Calculated properties

r2SCAN+rVV10 predicts that Au4Zn3Bi2 [I4/mmm] has a mass density of 13.58 g/cm^3, a signed distance to the hull of all other phases (positive above) of 68 meV/atom, a cohesive energy of the solid of 2.91 eV/atom and a Fermi-level density of states of 0.24 per eV per atom.
r2SCAN meta-GGA gives triclinic ReMgCO6 [P-1] a mass density of 3.75 g/cm^3 and a cohesive energy of the solid of 5.70 eV/atom.
r2SCAN+D4 gives trigonal La2CI2 [P-3m1] a mass density of 5.63 g/cm^3 and a signed distance to the hull of all other phases (positive above) of 168 meV/atom.
r2SCAN meta-GGA gives Y2Pb5Sn [P4/mmm] a mass density of 9.74 g/cm^3, a signed distance to the hull of all other phases (positive above) of 39 meV/atom, a cohesive energy of the solid of 3.57 eV/atom and a Fermi-level density of states of 0.55 per eV per atom.
optB86b-vdW gives NbS2Cl2 [C2/m] a mass density of 3.51 g/cm^3. As measured, it has a density of 3.45 g/cm³ (monoclinic, X-ray density).
r2SCAN meta-GGA gives cubic ZnMgGe [F-43m] a mass density of 4.85 g/cm^3, a signed distance to the hull of all other phases (positive above) of 92 meV/atom, a cohesive energy of the solid of 2.44 eV/atom and a Fermi-level density of states of 0.14 per eV per atom.
r2SCAN meta-GGA gives hexagonal PdMgLa [P-62m] a mass density of 6.21 g/cm^3, a signed distance to the hull of all other phases (positive above) of -11 meV/atom, a cohesive energy of the solid of 3.91 eV/atom and a Fermi-level density of states of 0.72 per eV per atom.
BEEF-vdW gives orthorhombic RhCaP [Pnma] a mass density of 5.41 g/cm^3 and a Fermi-level density of states of 0.50 per eV per atom.
r2SCAN meta-GGA gives MgBe2Si2 [I4/mmm] a mass density of 2.34 g/cm^3, a signed distance to the hull of all other phases (positive above) of 160 meV/atom, a cohesive energy of the solid of 3.63 eV/atom and a Fermi-level density of states of 0.16 per eV per atom.
r2SCAN+rVV10 predicts that orthorhombic Sn2GaBr5 [Pbcn] has a mass density of 4.92 g/cm^3, a signed distance to the hull of all other phases (positive above) of 42 meV/atom and a cohesive energy of the solid of 2.91 eV/atom.
r2SCAN meta-GGA predicts that orthorhombic AlPtSr [Pnma] has a mass density of 7.55 g/cm^3, a signed distance to the hull of all other phases (positive above) of 56 meV/atom, a cohesive energy of the solid of 4.58 eV/atom and a Fermi-level density of states of 0.49 per eV per atom.
r2SCAN meta-GGA gives monoclinic HgCaOBr2 [C2/m] a mass density of 5.71 g/cm^3, a signed distance to the hull of all other phases (positive above) of 31 meV/atom and a cohesive energy of the solid of 3.23 eV/atom.
r2SCAN meta-GGA gives monoclinic Au2CuKS2 [P21/m] a mass density of 6.06 g/cm^3, a signed distance to the hull of all other phases (positive above) of 20 meV/atom and a cohesive energy of the solid of 3.45 eV/atom.
r2SCAN meta-GGA predicts that rhombohedral InGeTe3 [R-3] has a mass density of 5.66 g/cm^3, a signed distance to the hull of all other phases (positive above) of -34 meV/atom and a cohesive energy of the solid of 2.90 eV/atom.
r2SCAN+rVV10 predicts that orthorhombic IrSrH7 [Cmcm] has a mass density of 5.47 g/cm^3, a signed distance to the hull of all other phases (positive above) of 14 meV/atom and a cohesive energy of the solid of 3.30 eV/atom.
r2SCAN meta-GGA gives tetragonal ThAsSe [P4/nmm] a mass density of 8.74 g/cm^3, a signed distance to the hull of all other phases (positive above) of 13 meV/atom, a cohesive energy of the solid of 5.42 eV/atom and a Fermi-level density of states of 0.32 per eV per atom.